Computed values

rhombohedral Sc$_3$InO$_6$ [R3, no. 146] was studied in DFT-r2SCAN, where its density equals 4.80 g cm⁻³, its energy relative to competing phases equals 44 meV/atom and its cohesive energy E$_c$ equals 6.46 eV/atom. monoclinic lithium tetrachlorogallate (LiGaCl$_4$) [P2$_1$/c, no. 14] was studied in DFT-r2SCAN, where its density equals 2.44 g cm⁻³, its energy relative to competing phases equals -43 meV/atom and its cohesive energy E$_c$ equals 3.21 eV/atom. Within DFT-PBEsol, hexagonal ZrO [P-62m] is found to have a density of 7.07 g cm⁻³, an energy relative to competing phases of -63 meV/atom and an electronic DOS g(E$_F$) of 0.04 per eV per atom. tetragonal MgAs$_4$ [P4$_1$2$_1$2, no. 92] was studied in r2SCAN+rVV10, where its density equals 4.68 g cm⁻³, its energy relative to competing phases equals -41 meV/atom and its cohesive energy E$_c$ equals 3.11 eV/atom. In the lab, it shows a density of 4.62 g/cm³. Within DFT-PBEsol, Sm8RhPd7Sb16 [I-4m2] is found to have a density of 8.95 g cm⁻³, an energy relative to competing phases of 24 meV/atom and an electronic DOS g(E$_F$) of 0.65 per eV per atom. Within r2SCAN+U, rhombohedral cuprous ferrite is found to have a density of 5.50 g cm⁻³ and an energy relative to competing phases of 12 meV/atom. As measured, it has a density of 5.41 g/cm³ (delafossite). Within DFT-r2SCAN, orthorhombic BiCd$_2$O$_2$(AsO$_4$) [Cmc2$_1$, no. 36] (no spin) is found to have a density of 7.15 g cm⁻³ and a cohesive energy E$_c$ of 3.85 eV/atom. Ag16Cu8PdP7Se32 [P1] was studied in DFT-r2SCAN, where its density equals 5.75 g cm⁻³, its energy relative to competing phases equals 34 meV/atom, its cohesive energy E$_c$ equals 3.06 eV/atom and its electronic DOS g(E$_F$) equals 0.00 per eV per atom. Within r2SCAN+U, monoclinic Cr$_4$Sn$_3$(BP$_3$O$_{12}$)(PO$_4$)$_5$ [Cm, no. 8] is found to have a density of 3.87 g cm⁻³ and an energy relative to competing phases of 144 meV/atom. Within DFT-r2SCAN, hexagonal AgZn$_{18}$W$_{17}$N$_{36}$ [P-6m2, no. 187] is found to have a density of 11.41 g cm⁻³, an energy relative to competing phases of 129 meV/atom and a cohesive energy E$_c$ of 5.00 eV/atom. orthorhombic YHfB$_4$ [Pmmm, no. 47] was studied in DFT-r2SCAN, where its density equals 7.84 g cm⁻³, its energy relative to competing phases equals 39 meV/atom, its cohesive energy E$_c$ equals 6.70 eV/atom and its electronic DOS g(E$_F$) equals 0.19 per eV per atom. Within DFT-r2SCAN, triclinic In$_{17}$Al$_6$SbO$_{36}$ [P1, no. 1] is found to have a density of 6.52 g cm⁻³, an energy relative to competing phases of 50 meV/atom and a cohesive energy E$_c$ of 4.92 eV/atom. Within DFT-r2SCAN, Sn3SiO8 [P3221] is found to have a density of 4.55 g cm⁻³, an energy relative to competing phases of 320 meV/atom and a cohesive energy E$_c$ of 4.94 eV/atom. Th2Fe3B6 [Cmmm] was studied in DFT-r2SCAN, where its density equals 9.08 g cm⁻³, its energy relative to competing phases equals 45 meV/atom, its cohesive energy E$_c$ equals 6.14 eV/atom and its electronic DOS g(E$_F$) equals 0.34 per eV per atom. Within DFT-r2SCAN, rhombohedral HfTiC$_2$ [R-3m, no. 166] is found to have a density of 9.16 g cm⁻³, an energy relative to competing phases of 48 meV/atom, a cohesive energy E$_c$ of 7.57 eV/atom and an electronic DOS g(E$_F$) of 0.12 per eV per atom. orthorhombic InAsSe [Pnma, no. 62] was studied in r2SCAN+rVV10, where its density equals 5.56 g cm⁻³, its energy relative to competing phases equals 41 meV/atom and its cohesive energy E$_c$ equals 3.22 eV/atom.